Ag1 Cs4 Li3 Te8 Ti2 [No. 5], biaxially strained by +2% in the (001) plane
functional: TM
calculated minimum vertical band gap: 1.550 eV

Ca2BiI [R-3m]
functional: hybrid DFT (HSE06)
calculated minimum vertical band gap: 1.735 eV
directionally averaged hole effective mass (harmonic mean): 0.388 mₑ

TaMoReSe6 [Cm], +2.25% shear strain between [001] and [010]
functional: vdW-DF-C09
calculated minimum vertical band gap: 0.971 eV

Cd1 Se1 Te1 Zn1 [No. 156]
functional: hybrid DFT (HSE06)
calculated minimum vertical band gap: 1.709 eV

potassium sodium oxide K<sub>7</sub>NaO<sub>4</sub> [No. 44]
functional: DD-RSH-CAM
calculated minimum vertical band gap: 3.286 eV

Ge1 Hf2 O8 Si1 [No. 10]
functional: DFT (LDA)
calculated minimum vertical band gap: 1.649 eV

lead mercury tin sulfide Pb<sub>2</sub>HgSnS<sub>4</sub> [No. 166]
functional: SCAN
calculated minimum vertical band gap: 0.520 eV

Ge2 Si2 Sn1 [No. 44]
functional: hybrid DFT (HSE06)
calculated minimum vertical band gap: 0.595 eV

Ba4 I1 Sb1 Te2 [No. 139]
functional: evGW@r2SCAN
calculated minimum vertical band gap: 1.849 eV

Ge3 N4 O2 Si1 [No. 1], biaxially strained by +3% in the (001) plane
functional: GW (G₀W₀@HSE06)
calculated minimum vertical band gap: 5.612 eV

Rb-K-Mg-Bi compound Rb<sub>2</sub>K<sub>2</sub>MgBi<sub>2</sub> [No. 166], lattice parameters set to Rb<sub>2</sub>K<sub>2</sub>CdBi<sub>2</sub> values
functional: hybrid DFT (HSE06)
calculated minimum vertical band gap: 0.854 eV

C4H4Cl2 [P-1], at 1.5 GPa
functional: HSE06+D3
calculated minimum vertical band gap: 3.544 eV
directionally averaged hole effective mass (harmonic mean): 2.832 mₑ